Calculations on the etch step CHF3(g) → CHF2 (on 1 Mg and 1 O) + F (on 1 Mg) (CHF3 breaking its C-F bond) on bare MgO(100) slab (1.41 nm² cell) with r²SCAN+rVV10 yield a slab HOMO energy vs. vacuum before the reaction step of -5.46 eV, a lowest unoccupied orbital energy of the initial slab on the absolute vacuum scale of -1.39 eV and a dipole change Δμ per cell along the outward surface normal (TS minus starting surface) of -0.38 e Å. With r²SCAN+rVV10, we obtain for the etch step (*O)3Si(CH3) + HF(g) + HF(g) → (*O)2SiF(CH3) + *OH + HF(g) (HF breaking the Si-O back bond, with a second HF as the proton's relay) on amorphous SiO$_{2}$ functionalized with Si-CH$_{3}$ at 4.1 groups per nm² (at the Si that starts bonded to O at 1.61, O at 1.64, O at 1.66 and C at 1.84 Å, whose 1.66 Å bond breaks, 1.45 nm² cell) (remark: may include the release of crowding strain; one patch of a glass that a learned potential made; one site of one small amorphous model) a vacuum-referenced energy of the slab's highest occupied state after reaction and desorption of any volatile product of -7.00 eV, a lowest unoccupied energy level of the slab relative to vacuum after the reaction step and removal of any gaseous product of -1.05 eV and an outward dipole difference per cell, μ$_{final}$ − μ$_{initial}$, between the surfaces after and before the step, with any gaseous product desorbed of 0.05 e Å. With r²SCAN+rVV10, we obtain for the etch step (*N)SiF3 + HF(g) + HF(g) → *NH + HF(g) + SiF4(g) (HF breaking the last Si-N back bond, with a second HF as the proton's relay; once the site has reacted with 2 HF) on OH/NH-terminated β-Si$_{3}$N$_{4}$(0001) (6.0 OH/nm², 6.0 NH/nm²) (1.50 nm² cell) (remark: one edge is a state of the slab's back; the surface is metastable, as it has a lower form) a slab HOMO energy vs. vacuum before the reaction step of -6.47 eV and a lowest unoccupied orbital energy of the initial slab on the absolute vacuum scale of -1.87 eV. With r²SCAN+rVV10, we obtain for the reaction O-H* + BCl3 → O-BCl2* + HCl (first ligand exchange) on amorphous InGaZnO4 with 6.9 OH per nm² (1.16 nm² cell) (remark: one patch of a glass that a learned potential made) a slab HOMO energy vs. vacuum before reaction of -5.86 eV and a position of the initial slab's lowest empty electronic state relative to E$_{vac}$ of -3.99 eV. With r²SCAN+rVV10, we obtain for a full inhibitor layer of chlorotrimethylsilane (bound by SiMe3Cl + H* → SiC3H9* + HCl) on a-HfO$_{2}$ (6.7 OH/nm²) (1.19 nm² cell, 2.5 molecules per nm²) (remark: one patch of a glass that a learned potential made) an energy of the highest occupied electronic state of the slab with respect to the vacuum level of -5.54 eV and a slab CBM position on the absolute (vacuum) energy scale of -1.17 eV. With r²SCAN+rVV10, we obtain for the etch step ClF3(g) → ClF (on 1 N) + 2 F (each on 1 Al) (ClF3 breaking its Cl-F bond) on bare AlN(10-10) (0.93 nm² cell) a slab HOMO energy vs. vacuum before the reaction step of -5.85 eV, a lowest unoccupied orbital energy of the initial slab on the absolute vacuum scale of -2.73 eV and an out-of-plane dipole change per cell with the reaction products still adsorbed (relative to the surface before reaction, positive outwards) of -0.88 e Å. With r²SCAN+rVV10, we obtain for a neutral Sn atom on Si's site in clean Si(001)-2×1, with its top layer of P (2.36 nm² cell) (remark: its k-points omit Γ, so the gap may be too wide) a highest occupied level of the slab (with Sn in the sixth atomic layer, relative to vacuum) of -5.83 eV, a lowest unoccupied level of the slab (with Sn in the sixth atomic layer, relative to vacuum) of -4.65 eV, a highest occupied level of the slab (with Sn in the ninth atomic layer, relative to vacuum) of -5.83 eV and a lowest unoccupied level of the slab (with Sn in the ninth atomic layer, relative to vacuum) of -4.65 eV. Calculations on the reaction Si2H6(g) + H* → SiH3* + SiH4(g) (exchange with a surface group; the molecule's Si atom bonds to the surface group's H atom, and the rest of the molecule stays on the surface) at a surface P atom on H/InP(001)-(2×2) (one H on each dimer, 1.39 nm² cell) with r²SCAN+rVV10 (remark: its k-points omit Γ, so the gap may be too wide) yield a slab HOMO energy vs. vacuum before reaction of -5.05 eV, a position of the initial slab's lowest empty electronic state relative to E$_{vac}$ of -3.59 eV and a vacuum-referenced highest occupied level of the reacted slab once any volatile product has desorbed of -4.95 eV. With r²SCAN+rVV10, we obtain for the etch step (*C)3SiH + NF2(g) → (*C)3Si• + NHF2(g) (NF2• taking H) on H-covered 4H-SiC(0001) with one adatom bound to each topmost Si (0.98 nm² cell) (remark: on the hexagonally stacked one of this polytype's two terraces) a slab HOMO energy vs. vacuum before the reaction step of -6.13 eV, a lowest unoccupied orbital energy of the initial slab on the absolute vacuum scale of -3.29 eV and a dipole change Δμ per cell along the outward surface normal (TS minus starting surface) of -0.22 e Å. Calculations on the etch step (*Ge)(*Si)(*SiCl)SiCl + HCl(g) → (*Ge)(*SiCl)SiCl2 + *SiH (HCl breaking the Si-Si back bond; Ge in place of one of the site's Si neighbours) on Si(100)-2×1 with the dangling bond of every dimer atom saturated by one Cl (1.18 nm² cell) with r²SCAN+rVV10 (remark: its k-points omit Γ, so the gap may be too wide) yield a slab HOMO energy vs. vacuum before the reaction step of -6.19 eV and a lowest unoccupied orbital energy of the initial slab on the absolute vacuum scale of -4.68 eV. Calculations on an inhibitor layer of butylphosphonic acid (bound by BuPO3H2 + OH* → PC4H10O3* + H2O) on amorphous Ta2O5 with 4.7 OH per nm² (1.27 nm² cell, 0.8 molecules per nm²) with r²SCAN+rVV10 (remark: one patch of a glass that a learned potential made; sensitive to the site; the slab has a lower form) yield an energy of the highest occupied electronic state of the slab with respect to the vacuum level of -6.73 eV and a slab CBM position on the absolute (vacuum) energy scale of -2.95 eV. Calculations on the etch step CHF3(g) → CHF2 (on 1 O) + F (on 2 In) (CHF3 breaking its C-F bond) on clean (111) face of In$_{2}$O$_{3}$ in the bixbyite structure (1.78 nm² cell) with r²SCAN+rVV10 yield a slab HOMO energy vs. vacuum before the reaction step of -6.52 eV, a lowest unoccupied orbital energy of the initial slab on the absolute vacuum scale of -5.13 eV and a dipole change Δμ per cell along the outward surface normal (TS minus starting surface) of 0.54 e Å. With r²SCAN+rVV10, we obtain for an inhibitor layer of pentanenitrile (bound by BuCN + H* → C5H10N*) on amorphous Al2O3 with 7.2 OH per nm² (1.11 nm² cell, 0.9 molecules per nm²) (remark: one patch of a glass that a learned potential made; sensitive to the site; the slab has a lower form; this layer may not form) an energy of the highest occupied electronic state of the slab with respect to the vacuum level of -6.56 eV and a slab CBM position on the absolute (vacuum) energy scale of -2.44 eV. Calculations on m-ZrO$_{2}$($\bar{1}$11), initially bare, θ(HBr) = 1.5 nm⁻² (1.33 nm² cell) with HSE06//r²SCAN+rVV10 yield a valence band edge of the slab, referenced to the vacuum level of -7.53 eV and a vacuum-aligned CBM energy of the slab of -2.67 eV. Calculations on monolayer MoS$_{2}$ with O_S substitutions at a density of 8.6 nm⁻² (1.40 nm² cell) with HSE06//r²SCAN+rVV10 yield a valence band edge of the slab, referenced to the vacuum level of -6.59 eV and a vacuum-aligned CBM energy of the slab of -5.71 eV. With HSE06-D3(BJ)//r²SCAN+rVV10, we obtain for ScF3(100) at its sixfold site (1.62 nm² cell) a valence band edge of the slab, referenced to the vacuum level of -11.18 eV and a vacuum-aligned CBM energy of the slab of -3.52 eV. With r²SCAN+rVV10, we obtain for hydroxylated wurtzite ZnO(0001) (5.6 bridging OH nm⁻²) after Br substitution of 5.5 OH nm⁻² (1.08 nm² cell) (remark: the polar slab has an unscreened field) a valence band edge of the slab, referenced to the vacuum level of -7.24 eV and a vacuum-aligned CBM energy of the slab of -5.48 eV. With r²SCAN+rVV10, we obtain for the etch step (*Ge)(*Si)Si(OH)2 + H2O(g) → (*Si)Si(OH)3 + *GeH (H2O breaking the Si-Ge back bond; once the site has reacted with 1 H2O) on Si$_{0.5}$Ge$_{0.5}$(100)-(2×1):H (one H per dimer atom) (at the Si that starts bonded to O at 1.64, O at 1.65, Si at 2.36 and Ge at 2.40 Å, whose 2.40 Å bond breaks, 1.22 nm² cell) (remark: its k-points omit Γ, so the gap may be too wide; one random arrangement of the alloy) a slab HOMO energy vs. vacuum before the reaction step of -4.97 eV and a lowest unoccupied orbital energy of the initial slab on the absolute vacuum scale of -3.26 eV. With HSE06//r²SCAN+rVV10, we obtain for initially bare Ge(100), with buckled dimers (p(2×2)), after adsorbing 7.8 H per nm² (1.28 nm² cell) (remark: a rebuilt layer, which a real surface needn't reach; r2SCAN+rVV10 missed its lab check on level shifts) a valence band edge of the slab, referenced to the vacuum level of -5.10 eV and a vacuum-aligned CBM energy of the slab of -3.20 eV. With r²SCAN+rVV10, we obtain for a full inhibitor layer of acetic acid (bound by AcOH + OH* → C2H3O2* + H2O) on a-TiO$_{2}$ (4.1 OH/nm²) (1.46 nm² cell, 4.1 molecules per nm²) (remark: one patch of a glass that a learned potential made) an energy of the highest occupied electronic state of the slab with respect to the vacuum level of -6.67 eV and a slab CBM position on the absolute (vacuum) energy scale of -3.80 eV. With r²SCAN+rVV10, we obtain for the etch step (*NH)2(*O)Si(OH) + HF(g) → (*NH)(*O)SiF(OH) + *NH2 (HF breaking the Si-N back bond, with a neighbouring group of the surface as the proton's relay) on a-Si$_{2}$N$_{2}$O slab carrying 1.7 NH$_{2}$, 3.4 OH and 3.4 NH per nm² of surface (at the Si that starts bonded to O at 1.62, O at 1.66, N at 1.70 and N at 1.73 Å, whose 1.70 Å bond breaks, 1.18 nm² cell) (remark: one patch of a glass that a learned potential made; one site of one small amorphous model; the surface is metastable, as it has a lower form) a slab HOMO energy vs. vacuum before the reaction step of -5.58 eV and a lowest unoccupied orbital energy of the initial slab on the absolute vacuum scale of -1.14 eV. Calculations on Cl-covered GaAs(110) at a coverage of 5.9 Cl atoms/nm², starting from the clean surface (1.35 nm² cell) with r²SCAN+rVV10 (remark: a rebuilt layer, which a real surface needn't reach; this method missed its lab check on level shifts) yield a valence band edge of the slab, referenced to the vacuum level of -6.56 eV and a vacuum-aligned CBM energy of the slab of -5.29 eV. Calculations on GeO$_{2}$ (rutile, P4₂/mnm, clean (110) surface) (1.43 nm² cell) with r²SCAN+rVV10 (remark: sensitive to the slab's thickness) yield a valence band edge of the slab, referenced to the vacuum level of -8.28 eV and a vacuum-aligned CBM energy of the slab of -5.98 eV. Calculations on the NiF$_{2}$ (110) surface (1.20 nm² cell) with r²SCAN+rVV10 yield a valence band edge of the slab, referenced to the vacuum level of -7.09 eV and a vacuum-aligned CBM energy of the slab of -5.41 eV.